Simulation summary

With DFT-r2SCAN, we obtain for a Si dangling bond (backed by three Si, a centre of the Pb family) near the interface of SiO2 on Si(001) (model 3) (0.9 Å into the Si from interface 1, total charge 0, reaction: Si-H + H2O → Si-OH + H2) (remark: one path at one site in one model; the reactants have a lower arrangement; not checked against measurements) an E(initial) w.r.t. isolated passivated site (q = 0) + gas-phase H2O of 0.04 eV.
Calculations on Br at a vacancy trap on the Si sublattice of IrSi (iridium monosilicide) (Pnma) (Br next to 6 Ir and 4 Si) with RPBE on rescaled r²SCAN geometries (remark: not checked against measurements; the lowest interstitial has a host atom off its site, which may take a high barrier to reach; the small cell strains the interstitial, raising its energy) yield a vacancy trapping energy of interstitial bromine neglecting zero-point energy (positive when trapping is favorable) of 4.79 eV and a Br–vacancy binding energy (relative to interstitial Br, positive for attraction, with r2SCAN ZPE correction) of 4.79 eV.
With HSE06 on r²SCAN+rVV10 geometries, we obtain for polar orthorhombic (Pca21) Hf0.5Zr0.5O2 with Ba on 3.12% of the cation sites and compensating vacancies on 1.56% of the O sites ((001) film at -3% biaxial strain, one quasi-random Zr16Hf15BaO63 cell, uniform polarization reversal with oxygen crossing the cation planes, through Pbcm) (remark: not checked against measurements) an energy barrier to polarisation reversal, ΔEb of 122.5 meV per formula unit.
Calculations on W on Hf's site near the interface of amorphous HfO2 on amorphous InGaZn4O7 (0.6 Å into the amorphous HfO2 from interface 1, at a site bonded to 5 O, Fermi level at the VBM of amorphous InGaZn4O7, against bcc W and hcp Hf) with HISS (remark: one site in one model; a hybrid's energy for a metal is a doubtful reference; not checked against measurements) yield a defect formation energy in charge state +2 of -1.77 eV and a defect formation energy in charge state +1 of 1.48 eV.
Calculations on the Ga(CH3)F2···Ga(CH3)2F product complex formed by gas-phase ligand exchange between GaF3 and Ga(CH3)3 (singlet) with PBE0-D3(BJ)//ωB97X-D3(BJ) (remark: not checked against measurements) yield a 298 K enthalpy referenced to the isolated reactants of -239.4 kJ/mol.
Calculations on the etch step (*Si)3Si(OH) + H2O(g) + H2O(g) → (*Si)2Si(OH)2 + *SiH + H2O(g) (H2O breaking the Si-Si back bond, with a second H2O as the proton's relay) on OH/Si(111) at 1 ML coverage (one OH on every topmost Si) (1.15 nm² cell) with RPBE//r²SCAN+rVV10 (remark: not checked against measurements) yield a pre-reaction coadsorption energy of the two molecules (negative values indicate binding) of -0.78 eV, a reaction energy ΔEr (free reactants → free products) of 0.48 eV, a reaction energy ΔE at the most favourable site found (isolated reactants to isolated products) of 0.33 eV and a reaction energy ΔEr (free reactants to adsorbed products, desorption excluded) of 0.13 eV.
Calculations on wurtzite AlN with Ca on 16.7% of the cation sites and Hf on 16.7% of the cation sites ((0001) film at +3% biaxial strain, one quasi-random Al32Ca8Hf8N48 cell, uniform polarization reversal through the layered hexagonal structure) with DFT (LDA) (remark: the same calculation in r2SCAN+rVV10 missed its lab check; real films switch at far lower fields) yield an Ec (intrinsic, max. path slope, forward) of 13.5 MV/cm and an Ec,int from the path's maximum slope, backward direction of 13.4 MV/cm.
With DFT-r2SCAN, we obtain for an O atom (bonded to 1 In and 2 Ga; 3.49 Å from the defect) at an O vacancy (charge +2; the missing O was bonded to 1 In and 3 Ga; nearest metals Ga at 1.8 Å, Ga at 2.3 Å, In at 2.8 Å, Ga at 3.2 Å and Ga at 3.5 Å) in amorphous In-Ga-O with In:Ga = 1:2 (remark: such values missed their lab check; a learned potential made the glass) an oxygen-17 quadrupolar coupling C_Q of 4.21 MHz and an asymmetry ηQ of the quadrupole coupling tensor of 0.57.
With TASK, we obtain for a Ga-site vacancy close to the interface of SiO2 on the polar Al0.25Ga0.75N faces (3.2 Å into the Al0.25Ga0.75N from interface 1, the metal face, (0001), of Al0.25Ga0.75N against SiO2, at a site bonded to 4 N) (remark: one site in one model; the same calculation in HSE06 missed its lab check) an effective U for charge state -1 of 0.56 eV.
Calculations on initially unpassivated gold (111) surface with chlorine adsorbed to an areal density of 4.6 atoms/nm² (0.87 nm² cell) with RPBE//r²SCAN+rVV10 (remark: r2SCAN+rVV10 missed its lab check on level shifts) yield a surface work function of 5.70 eV and a change in work function from the unmodified surface of 0.71 eV.
Calculations on Ba in place of Al at the 180° domain wall on (11-20) in wurtzite AlN (the armchair inversion boundary, charge -1, one defect per 107 Å² of wall, wall moving held flat) with r²SCAN on r²SCAN+rVV10 geometries (remark: not checked against measurements) yield an intrinsic domain-wall motion barrier (no defect) for the same wall area of 2.048 eV.
With RPBE on r²SCAN geometries, we obtain for the recoil ejection of HfBr3 from the surface of initially bare amorphous HfO2, then with 7.5 HBr per nm² added (kick along the outward normal to the group HfBr3 as a whole, which has 2 Hf-Br and 1 Hf-O bonds to the surface and whose Hf lies 1.29 Å below the highest atom, 1.19 nm² cell at 0 K) (remark: not checked against measurements; a learned potential made the glass) a frozen-geometry removal energy E_rem of neutral HfBr3 of 5.59 eV.
Calculations on Cd on Ga's site next to Mn on Ga's site in wurtzite GaN (P63mc) (charge -1, spin 2, about Cs symmetry, nucleus: Ga with 4 N at 1.91 to 1.95 Å, 3.21 Å from the atom with the most spin, mean of 2 alike) with PBEsol on HSE06 geometries yield a CQ(⁶⁹Ga) of -11.2 MHz and a ∫(ρ↑ − ρ↓) dV over the atom's Voronoi cell of 0.010 electrons.
With rev-vdW-DF2//r²SCAN+rVV10, we obtain for the etch step (*Si)3CH + CF3(g) → (*Si)3C• + CHF3(g) (CF3• taking H) on 4H-SiC(000-1) with a monolayer of H (one on each outermost C atom) (0.98 nm² cell) (remark: r2SCAN+rVV10 missed its lab check on barriers; on the hexagonally stacked one of this polytype's two terraces; semilocal DFT tends to lower or remove radicals' barriers) an activation energy from the adsorbed state of 0.04 eV, an energy of the transition state with respect to the infinitely separated reactants of -0.14 eV, a transition-state energy relative to the adsorbed products of 0.44 eV and an overall energy barrier (largest increase from any state to a subsequent one, including desorption) of 0.31 eV.
Calculations on F on N's site with added H near the interface of Al2O3 on GaN(0001) (6.2 Å into the GaN from interface 1, the Ga face, (0001), of GaN against Al2O3) with HISS (remark: one site in one model; not checked against measurements) yield an energy change upon passivation, with atoms supplied by or released as H2 molecules and the Fermi energy at the center of the GaN bandgap (negative when exothermic) of 0.81 eV.
Calculations on a C atom (in a molecule with no bond to the surface; bonded to 3 C and Ir) of intact adsorbed (1,5-cyclooctadiene)(ethylcyclopentadienyl)iridium on α-cristobalite SiO2 (101) with silanol number αOH = 4.9 nm⁻² (single silanols) (coverage 0.61 per nm²) with r²SCAN ΔSCF on r²SCAN+rVV10 geometries (remark: its lab check passed, but had no case like this) yield a C 1s BE (vs. E_vac of the adsorbate-free surface, one-point calibration to experiment) of 290.39 eV.
Calculations on Mg on Ga's site next to interstitial H in zinc-blende GaAs (F-43m) (in its lowest form at each charge) with DFT-HSE06 (remark: the pair may not be bound) yield a ΔE^f (q = -2, EF = Ev, hydrostatic, ΔV/V0 = -1.5%) of 68 meV, an E_f(ε) − E_f(0) for charge state q = -2 with EF at the VBM, biaxial strain ε = -2% in the (001) plane, most favorable orientation of -88 meV and a strain-induced shift in formation energy for the lowest-energy defect orientation, uniaxial stress along [110], -1% strain, q = -2, EF = E_VBM of -118 meV.
Calculations on the reaction (CH3)3CNH2* → CH3C(CH2)(CH3)NH2* + H* on Ir(111) precovered with 6.8 Cl per nm² (1.03 nm² cell) with harmonic transition-state theory on optB88-vdW//rev-vdW-DF2 (remark: the same calculation in rev-vdW-DF2 missed its lab check on clean surfaces' barriers; may be too fast, as any rise to the separated fragments isn't counted) yield a log10 of the forward rate constant in s⁻¹ at 200 °C of 5.8, a log10 of the forward rate constant in s⁻¹ at 300 °C of 7.0 and a log10 of the forward rate constant in s⁻¹ at 400 °C of 7.8.
Calculations on an added Ru atom in a-SrTiO3 (charge +1, Fermi level at mid-gap, mean over cells' lowest sites) with DD-PBE0 on r²SCAN geometries (remark: not checked against measurements; a learned potential made the glass) yield an incorporation energy relative to an isolated Ru atom of -3.74 eV.
With harmonic transition-state theory on r²SCAN+rVV10//rev-vdW-DF2, we obtain for the elementary step AlH2I* → AlHI* + H* on the Al/Cu-terminated η2-CuAl(001) surface, with cell axes ordered b < c < a (remark: the same calculation in rev-vdW-DF2 missed its lab check on barriers; a lower path, on which other bonds change too, may exist; the barrier may be too low, as DFT didn't follow the whole path) a log10 of the forward rate constant in s⁻¹ at 200 °C of 5.2, a log10 of the forward rate constant in s⁻¹ at 300 °C of 6.6, a log10 of the forward rate constant in s⁻¹ at 400 °C of 7.6, a log10 kb (s⁻¹ per site, unit coverages) at 300 °C of 8.0 and a log10 of the reactive sticking coefficient at 300 °C of 0.0.
Calculations on interstitial B in Bi3SbTe6 (R-3m) (an ordered alloy, with the pure elements as reservoirs) with DFT-HSE06 (remark: a lower state may be missing; not checked against measurements) yield an E_form (EF at midgap) of 2.01 eV, a q minimizing the formation energy E_f(q) at EF = Eg/2 above the VBM of 3 e, a ΔEf(q = +3) with the Fermi energy at the VBM of 0.93 eV and a ΔEf(q = +1) with the Fermi energy at the VBM of 1.69 eV.
Calculations on an In atom (with a share of the trapped electrons; neighbours O at 2.06, 2.21 and 2.33 Å; nearest metal Ga at 2.70 Å; 2.45 Å from the defect) at interstitial H (charge -1; as a hydroxyl; nearest metals Zn at 2.3 Å, Zn at 2.4 Å, In at 2.4 Å, Zn at 2.5 Å and Ga at 3.3 Å) in amorphous In-Ga-Zn oxide (In:Ga:Zn = 2:1:2) with r²SCAN ΔSCF (remark: not checked against measurements; a learned potential made the glass; it may ionize in a larger cell; metals trap two of the electrons, and in HSE06 such forms are almost never as stable as charge +1; without the cell's charged background, about 0.2 eV higher per unit of positive charge) yield an In 3d XPS binding energy shift vs. the mean over In atoms in the defect-free film of -0.53 eV.
With HSE06 ΔSCF on r²SCAN+rVV10 geometries, we obtain for a Ga atom (in C2H6GaO; bonded to O and C, and to 2 O of the surface) of the adsorbed product of the step O-GaEt2* + H2O → O-GaEt(OH)* + C2H6 (earlier: GaEt3 binds at O-H and loses Et as C2H6) on OH-terminated amorphous InGaZnO4 (6.9 OH nm⁻²) (coverage 0.86 per nm²) (remark: its lab check passed, but had no case like this; one small patch, and a learned potential made the glass; the surface is metastable, as it has a lower form; the product may have lower forms) a Ga 2p3/2 binding energy shift relative to the substrate peak of 0.26 eV.
Calculations on an m-Hf0.5Zr0.5O2 (001) slab in vacuum (P21/c, 6 cation layers) (Hf and Zr in alternate planes, 2×1 cell, bare, doped with 1 Mg for Hf and 1 O vacancy per 53 Å² cell, dopants in the second cation layer at the face with the lower vacuum level before doping) with r²SCAN+rVV10 (remark: this method missed its lab check) yield a magnesium segregation energy relative to the mid-slab position, negative values favorable of -0.450 eV per Mg.
Calculations on the gas-phase insertion SiH2Cl2 + GeH2 → GeH3SiHCl2 with PW6B95-D3(BJ)//ωB97X-D3(BJ) (remark: the same calculation in ωB97M-V missed its lab check on activation energies; a lower saddle may exist) yield a 298 K activation enthalpy for the singlet channel measured from the separated-reactant asymptote of -23.8 kJ/mol.
Calculations on a parallel bilayer of MgCl2 on ZrS2 in AbC BcA stacking (sites lettered from the bottom, anions in capitals, strained to a common lattice) with r²SCAN+rVV10 (remark: not checked against measurements) yield a calculated bandgap of 1.4 eV.
Calculations on a self-supporting film (orientation (010), thickness 0.46 nm) of RhSi (rhodium monosilicide) (Pnma) (3 atomic layers) with DFT-r2SCAN (remark: magnetic here, unlike the bulk, perhaps spuriously; functionals differ widely on its moments) yield an electronic density of states at the Fermi energy, N(EF) of 0.549 states/(eV atom).
Calculations on the reaction H2(g) + Cl* → H* + HCl(g) (exchange with a surface group; the molecule's H atom bonds to the surface group's Cl atom, and the rest of the molecule stays on the surface) at a surface Ga atom on otherwise adsorbate-free GaSb(110) surface (a neighbouring Sb bears H, 1.58 nm² cell) with rev-vdW-DF2//r²SCAN+rVV10 (remark: not checked against measurements) yield a pre-reaction adsorption energy, negative when bound of -0.07 eV, a net reaction energy including product desorption, from separated reactants to separated products of 1.14 eV, an E(adsorbed products) − E(separated reactants), before desorption of 0.71 eV and an energy cost of desorbing the gaseous product from the surface of 0.44 eV.
Calculations on CH2CN* dissociation to CHCN* + H* on the RuAl(110) surface exposing both Al and Ru with rev-vdW-DF2 (remark: not checked against measurements) yield a reaction energy at infinite separation of the adsorbed species of 0.22 eV.
Calculations on an O atom (bonded to 4 In at 2.09 to 2.53 Å) in amorphous In-Ga-Zn oxide (In:Ga:Zn = 2:1:1) (defect-free, quenched sample 8) with r²SCAN with semicore states (remark: such values missed their lab check; a learned potential made the glass) yield an oxygen-17 quadrupolar coupling C_Q of -3.14 MHz.
Calculations on an O atom (bonded to 2 In and 2 Ga; to 1 In and 2 Ga without the defect; 3.99 Å from the defect) at an O vacancy (charge +2; the missing O was bonded to 2 In, 1 Ga and 1 Zn; nearest metals In at 2.0 Å, Zn at 2.0 Å, In at 2.4 Å, Ga at 2.6 Å and Ga at 3.6 Å) in amorphous In-Ga-Zn oxide (In:Ga:Zn = 2:3:1) with LAK on r²SCAN geometries (remark: such values missed their lab check; a learned potential made the glass) yield an oxygen-17 quadrupolar coupling C_Q of 3.03 MHz.
Calculations on an O atom (bonded to 2 In and 1 Ga; to 1 In and 2 Ga without the defect; 2.75 Å from the defect) at an O vacancy holding one H (charge -1; as H on metal; the missing O was bonded to 2 In and 2 Ga; nearest metals Ga at 1.8 Å, In at 2.3 Å, In at 2.6 Å, Ga at 3.4 Å and Ga at 3.5 Å) in amorphous In-Ga-O with In:Ga = 3:1 with DFT-r2SCAN (remark: not checked against measurements; a learned potential made the glass; the structure isn't a minimum in HSE06; it may ionize in a larger cell; metals trap two of the electrons, and in HSE06 such forms are almost never as stable as charge +1; includes a lasting rearrangement of the glass; without the cell's charged background, about 0.2 eV higher per unit of positive charge; with the core hole its sign may differ) yield an O 1s binding energy shift in the initial-state approximation, relative to the O mean in the pristine film of -0.15 eV and an O 1s binding energy shift in the initial-state approximation, relative to the same atom without the defect of -0.30 eV.